Q: What does RPBE//rev-vdW-DF2 give for CH3CH2I adsorbed on Ru(0001) precovered with 2.5 acac per nm² (1.59 nm² cell, acac: acetylacetonate) (remark: the same calculation in rev-vdW-DF2 missed its lab check on clean surfaces)?
A: The adsorption energy E_ads (negative = bound) is 0.74 eV.

Q: What does DFT-r2SCAN give for an O atom (bonded to 3 Ga; 2.70 Å from the defect) (the higher in coupling of 2 such) at interstitial H (charge -1; as H on metal; nearest metals Ga at 1.6 Å, Ga at 2.0 Å, Ga at 2.7 Å, Ga at 2.9 Å and Ga at 2.9 Å) in amorphous Ga2O3 (remark: such values missed their lab check; a learned potential made the glass; usually not the lowest form at this charge)?
A: The C_Q(¹⁷O) is 5.59 MHz and the quadrupolar asymmetry is 0.13.

Q: What does HISS give for the B(Ga)-Va(As) complex in zinc blende gallium arsenide (net spin 0 μB at charge +3 and 1 μB at charge +2) (remark: one charge is never the lowest (negative U); such barriers missed their lab check, and real ones can be far lower)?
A: The classical thermal barrier for hole capture from the 1D configuration-coordinate model, starting charge state +2 is 0.00 eV.

Task: estimate the HISS result for the Ga(Ge)-Ga(Ge) complex in α-germanium (net spin 1 μB at charge -1 and 0 μB at charge -2) (remark: the pair isn't bound at some charges; such values missed their lab check).
Answer: vertical photoluminescence energy for electron capture at charge -1 0.50 eV and optical ionization energy (vertical) for hole detrapping from charge -1 0.57 eV

Q: What does DD-PBE0 on HSE06 geometries give for O on C's site next to Ti on Si's site in 4H-SiC [P63mc] (4H polytype, charge -1, spin 1/2, on the hexagonal site of C and the quasi-cubic site of Si, about Cs symmetry, nucleus: Ti with 1 O at 2.04 Å, 3 C at 2.07 to 2.30 Å and 1 Si at 2.61 Å, part of the defect and with the most spin) (remark: transition-metal guests' couplings missed their lab check; the orbital term is left out, and may be large)?
A: The dipolar hyperfine constant T for ⁴⁷Ti (A∥ = a_iso + 2T) is 11.5 MHz.

Q: What does DFT-PBEsol give for the band of the Si-O stretch of O bonded to La and Si (the higher in wavenumber of 2 such; one mode per cell) at the reacting site before the step La-O-H* + HfCl4 → La-O-HfCl3* + HCl (earlier: LaCp3 binds at O-H and loses Cp as CpH, then H2O replaces the grafted group's Cp with OH, releasing CpH (twice)) on alpha-cristobalite SiO2 (101) surface carrying 4.9 × 10¹⁴ single silanols/cm² (1.6 nm² cell) (remark: such values missed their lab check in r2SCAN+rVV10; other bonds also changed, which the equation doesn't show)?
A: The harmonic frequency ω is 1061 cm-1.

Q: What does LAK on r2SCAN geometries give for a Ga atom (bonded to 4 O; 3.08 Å from the defect) at an O vacancy (charge 0; the missing O was bonded to 2 Ga and 1 Zn; nearest metals Ga at 1.2 Å, Ga at 1.6 Å, Zn at 2.5 Å, Ga at 3.1 Å and Ga at 3.3 Å) in amorphous ternary oxide containing gallium and zinc in a mole ratio of 5 to 1 (remark: such values missed their lab check; a learned potential made the glass)?
A: The C_Q (e²qQ/h) of ⁷¹Ga is -15.1 MHz.

Task: estimate the LAK on r2SCAN geometries result for a Ga atom (bonded to 4 O; 3.78 Å from the defect) at an O vacancy with one H 3.7 Å away (charge -1; as H on metal; the missing O was bonded to 1 In and 2 Zn; the metals nearest to the vacant site are In at 1.7 Å, Zn at 1.8 Å, Zn at 1.9 Å, Zn at 2.5 Å and Zn at 3.2 Å) in low-density a-InGaZnO4 model with ρ = 5.24 g·cm⁻³ (remark: such values missed their lab check; a learned potential made the glass; metals trap two of the electrons, and in HSE06 such forms are almost never as stable as charge +1).
Answer: C_Q (e²qQ/h) of ⁷¹Ga 14.2 MHz